DFT results

zincite (zinc oxide), S-S pair (S_O–S_O), most stable geometry for each charge state by HSE06 (remark: the pair may not be bound; not checked against measurements) -> lowest principal value of the elastic dipole (positive if it expands the crystal) (charge 0) 22.0 eV, middle principal value of the elastic dipole (positive if it expands the crystal) (charge 0) 22.0 eV, highest principal value of the elastic dipole (positive if it expands the crystal) (charge 0) 22.9 eV
zinc-blende gallium phosphide [#216], Sn at the P position (Sn_P), charge +1, spin 1, about C3v symmetry, nucleus: Sn with 4 Ga at 2.53 to 2.65 Å, part of the defect and with the most spin by HSE06 (remark: the ground state is unsure; the isotropic part lacks core polarization) -> isotropic ¹¹⁹Sn hyperfine coupling a 275 MHz, axial ¹¹⁹Sn hyperfine coupling b (A∥ = a + 2b) 162 MHz
pair of Pt(111) electrodes separated by amorphous Al2O3, O atom (bonded to 5 Al at 1.97 to 2.13 Å; 4.7 Å into the amorphous Al2O3 from the electrode's outer plane) in a stack by r2SCAN (remark: one small model of the interface) -> Bader charge of O (ground state) -1.74 e, gain of electrons on the atom with a core hole (in the bands within about 1 eV of the Fermi level) 0.00
amorphous indium gallium zinc oxide with an atomic ratio of In:Ga:Zn = 2:1:2, O atom (bonded to 2 In, 1 Ga and 1 Zn; 3.51 Å from the defect) at interstitial H (charge -1; as a hydroxyl; nearest metals Zn at 2.5 Å, In at 2.8 Å, In at 3.0 Å, In at 3.1 Å and Zn at 3.2 Å) by r2SCAN (remark: not checked against measurements; a learned potential made the glass; metals trap two of the electrons, and in HSE06 such forms are almost never as stable as charge +1; without the cell's charged background, about 0.2 eV higher per unit of positive charge; with the core hole its sign may differ) -> initial-state O 1s binding-energy shift (relative to its element's mean in the defect-free film) -0.15 eV, initial-state O 1s binding-energy shift (relative to the same atom without the defect) 0.08 eV
second intermediate (INT2) in Si-N bond cleavage by OH⁻(aq) in silicon nitride represented by the cluster Si(NH2)3-NH2, 2 further explicit waters, etchant at 1 mol/L, associative path; at this point: adduct by ωB97M-V/SMD//B3LYP-D4 -> Si-N Wiberg bond order (bond to the leaving group) 0.39, intrinsic atomic orbital charge on the central Si 1.72 e, intrinsic atomic orbital charge on the leaving N -0.79 e, Si-O Wiberg bond order (new bond) 0.57
the reaction N2H4* → NH2NH* + H* on Mo(321) precovered with 2.4 (Cp) per nm², 1.67 nm² cell by rev-vdW-DF2 (remark: the layer has a lower arrangement that the search missed) -> N-H distance in the transition state (breaking bond) 1.34 Å, magnitude of the transition state's imaginary frequency (rigid slab) 1201 cm-1, net Bader charge on the adsorbate in the transition state -0.40 e, zero-point correction to the forward barrier -0.18 eV
N replacing O near the interface of an amorphous Al2O3 layer on amorphous InGaZnO4, d = 6.6 Å from interface 2 into a-InGaZnO4, first shell 2 Ga / 1 In / 1 Zn by HISS (remark: one site in one model; shallow levels aren't counted; includes a wider rearrangement of the stack; a more oxidized form may be more stable) -> stable charge with the Fermi level at the VBM of amorphous InGaZnO4 5 e, stable charge with the Fermi level at the CBM of amorphous InGaZnO4 -1 e
amorphous Ga-Zn mixed oxide with a molar Ga-to-Zn ratio of 1:1, Ga atom (bonded to 4 O; 3.26 Å from the defect) at an O vacancy (charge +2; the missing O was bonded to 2 Ga and 1 Zn; nearest metals Zn at 1.6 Å, Ga at 2.2 Å, Ga at 2.6 Å, Zn at 3.2 Å and Ga at 3.3 Å) by HSE06 on r²SCAN geometries (remark: such values missed their lab check; a learned potential made the glass; includes a lasting rearrangement of the glass) -> quadrupole coupling C_Q of ⁷¹Ga 23.4 MHz
clean Si(100)-p(2×2) asymmetric-dimer surface after addition of 13.5 F/nm², one impact of a neutral 35 eV Ar atom, target at 0 K, bombarded at normal incidence, line of incidence 0.72 Å from F (1.0 Å above the surface) and 1.81 Å from Si (0.2 Å deep), depth zero at the highest host atom, negative on the vacuum side by r²SCAN molecular dynamics (remark: one trajectory, not a mean) -> kinetic energy of the slab (at 32.2 fs) 16.01 eV, kinetic energy of the slab (at 42.5 fs) 15.07 eV, kinetic energy of the slab (at 77.8 fs) 13.44 eV, kinetic energy of the slab (at 129.4 fs) 8.91 eV, kinetic energy of the slab (at 198.4 fs) 11.46 eV, kinetic energy of the slab (at 258.4 fs) 11.61 eV
amorphous indium gallium zinc oxide with an atomic ratio of In:Ga:Zn = 1:1:4, Zn atom (bonded to 4 O; 3.44 Å from the defect) at an O vacancy with one H 3.8 Å away (charge -1; as H on metal; the missing O was bonded to 1 In, 1 Ga and 2 Zn; the metals nearest to the vacant site are Zn at 1.6 Å, In at 1.6 Å, Zn at 2.1 Å, Zn at 2.4 Å and Ga at 2.9 Å) by r2SCAN (remark: not checked against measurements; a learned potential made the glass; it may ionize in a larger cell; metals trap two of the electrons, and in HSE06 such forms are almost never as stable as charge +1; without the cell's charged background, about 0.2 eV higher per unit of positive charge; with the core hole its sign may differ) -> initial-state Zn 1s binding-energy shift (relative to its element's mean in the defect-free film) 0.31 eV, initial-state Zn 1s binding-energy shift (relative to the same atom without the defect) 0.20 eV
Sc/V co-substituted HfO2 (monoclinic, P21/c) with cation fractions of 9.38% and 9.38%, respectively, zero external stress, random alloy modelled by one Hf26Sc3V3O64 SQS by r²SCAN+rVV10 -> density 9.107 g/cm³, effective polar phonon frequency 317 cm-1
the aqueous cleavage of the Si-C bond of Si(OH)3-CH2F (a cluster model of a low-k film, as made or after a plasma) by acid hydrolysis with H3O⁺, 3 further explicit waters, etchant at 1 mol/L, associative path by ωB97M-V/C-PCM//B3LYP-D4 (remark: this method missed its lab check; probably too high, as the hydronium must stay beside the bond) -> Gibbs energy barrier at 25 °C (largest rise from the reactants or any minimum reached first) 193.3 kJ/mol, log10 of the Eyring rate per bond in s⁻¹ (25 °C, 1 mol/L of etchant) -21.1
4H polytype of SiC (P6₃mc) in which bismuth occupies 0.781% of the carbon sites (3.8×10²⁰ dopants per cm³), neutral impurity under periodic boundary conditions, hexagonal-layer site surrounded by 4 Si, site-symmetry group 3m, cell held at the undoped r2SCAN lattice, without spin-orbit coupling by TASK on r²SCAN geometries (remark: not checked against measurements; another form is close in energy, and other methods may prefer it; its carriers are neither clearly free nor bound) -> theoretical mean energy of the minority-spin Bi p level in the gap (above the valence band edge) 0.36 eV, theoretical bottom of the minority-spin Bi p level in the gap (above the valence band edge) 0.13 eV, theoretical top of the minority-spin Bi p level in the gap (above the valence band edge) 0.66 eV, filling of the minority-spin Bi p level in the gap 100 %, share on Bi of the minority-spin Bi p level in the gap 28 %
4H-SiC(0001), with one OH on each top Si atom, ordered monolayer of the silanetriol C12H12O3Si (O-H* + R-Si(OH)3 → O-Si(OH)2R* + H2O, R = biphenyl-4-yl) by BEEF-vdW on rev-vdW-DF2 geometries (remark: not checked against measurements; on the hexagonally stacked one of this polytype's two terraces; the silanes aren't cross-linked; a small difference, which magnifies errors) -> reaction energy per added molecule (on going from 3.49 to 4.07 per nm², negative if favourable) 1.7 eV
hydroxyl-terminated bixbyite In2O3(111) with 3.4 bridging OH groups per square nanometer, N atom (in H3N2; bonded to 2 H and N, and to In of the surface) of the adsorbed product of the step OH* + N2H4 → NHNH2* + H2O, surface concentration Γ = 0.56 nm⁻² by HSE06 ΔSCF on r²SCAN+rVV10 geometries (remark: not checked against measurements; the product may have lower forms) -> core-level N 1s binding-energy shift (relative to N bonded to 2 H and N in gaseous N2H4) -0.77 eV
clean TiN(100), Si atom (in SiH2; bonded to 2 H, and to N of the surface) of the adsorbed product of the step SiH3* → SiH2* + H* (earlier: SiH3(NiPr2) dissociates at its bond to NiPr2), surface concentration Γ = 0.86 nm⁻² by r²SCAN+rVV10 (remark: the product may have lower forms) -> bond length Si-H 1.59 Å, bond length Si-N (to the surface) 1.81 Å, height above the adsorbate-free surface's top heavy atom 1.8 Å
HfSiO4 [I41/amd], vanadium (V, which isn't a vacancy) on Hf's site, net spin 2 μB at charge -1 and 3 μB at charge -2 by HSE06 + one-dimensional multiphonon theory (remark: from an extrapolated curve; the repulsion is overstated; such values missed their lab check badly, and real capture can be far faster) -> direct multiphonon capture cross-section at 300 K (electron capture at charge -1) 2.5e-21 cm², direct multiphonon capture cross-section at 150 K (electron capture at charge -1) 9e-23 cm², direct multiphonon capture cross-section at 450 K (electron capture at charge -1) 1.5e-20 cm², direct multiphonon capture coefficient at 300 K (electron capture at charge -1) 1.2e-14 cm³/s, activation energy of the capture cross-section near 300 K (electron capture at charge -1) 0.12 eV
substitutional C on an O site with added H near the amorphous HfO2/amorphous InGaZn4O7 interface, 0.2 Å from interface 1 on the amorphous HfO2 side by HSE06 (remark: one site in one model; the passivant doesn't stay bonded at the defect) -> net spin moment (charge state +1) 0.00 μB
α-quartz germania [#152], O vacancy (V_O), spin-polarized, total moment 1 μB at charge state +1 and 0 μB at charge state 0, not the lowest-energy structure but a metastable one at charge state 0 by r²SCAN + one-dimensional multiphonon theory with HSE06 coupling (remark: one charge is never the lowest (negative U); such values missed their lab check badly, and real capture can be far faster) -> direct multiphonon capture cross-section at 300 K (hole capture at charge 0) 1.8e-20 cm²
HfZrO4 [Pc], Mg on Hf's site next to Y on Hf's site, polar orthorhombic phase, Hf and Zr in alternate (001) planes, charge -1 by r2SCAN (remark: such values missed their lab check) -> initial-state O 1s binding-energy shift from the perfect crystal (one atom 1.6 Å from the defect's centre) 1.99 eV, initial-state O 1s binding-energy shift from the perfect crystal (one atom 2.0 Å from the defect's centre) -0.34 eV, initial-state O 1s binding-energy shift from the perfect crystal (one atom 2.3 Å from the defect's centre) -0.38 eV, initial-state O 1s binding-energy shift from the perfect crystal (one atom 2.5 Å from the defect's centre) -0.56 eV, initial-state O 1s binding-energy shift from the perfect crystal (one atom 2.6 Å from the defect's centre) -0.59 eV, initial-state O 1s binding-energy shift from the perfect crystal (one atom 2.7 Å from the defect's centre) -0.52 eV
IrCl3 adsorbed on Si-terminated IrSi(011) (axes b < a < c) with 7.6 Cl per nm² adsorbed beforehand, lateral cell area: 1.57 nm² by RPBE//rev-vdW-DF2 (remark: the same calculation in rev-vdW-DF2 missed its lab check on clean surfaces; the layer rearranges into a higher form than its reference, and a lower one may exist; an adsorbed state may be short-lived; a bond is so stretched that an adsorbate may be little more than its pieces; it may split as it lands) -> change in adsorption energy from the clean surface (positive if weaker) 3.15 eV
heavily doped GaSb (F-43m) with 3.12% substitution of Ga by Hg ([Hg] = 5.5×10²⁰ cm⁻³), periodic dopant array, charge state q = 0, cell fixed to the undoped r2SCAN+rVV10 lattice, no SOC by TASK on r²SCAN geometries (remark: not checked against measurements) -> Fermi level below the valence band edge (undoped host with as many holes in rigid bands) 0.272 eV, density of states at the Fermi level (undoped host with as many holes in rigid bands) 3.2e+21 per eV per cm³
amorphous SiOₓ with x = 1.5 (modelled as Si44O66), reaction Si-Si + H2 → Si-H + H-Si of one molecule with one Si-Si bond, lowest found in a search over such bonds by r²SCAN+rVV10 (remark: this method missed its lab check on reaction energies; the glass is a bond-switching model) -> reaction energy (from the free gas and the empty glass, negative if favourable) -0.79 eV
initially clean Ge(100)-p(2×2) with buckled dimers after adsorption of 12.5 I atoms per nm², reaction HI(g) → I(surface) + 1/2 H2(g), A = 1.28 nm² per surface cell by rev-vdW-DF2//r²SCAN+rVV10 (remark: r2SCAN+rVV10 missed its lab check on metals; a lower structure may exist; a rebuilt layer, which a real surface needn't reach) -> mean reaction energy (from zero up to this coverage) -0.96 eV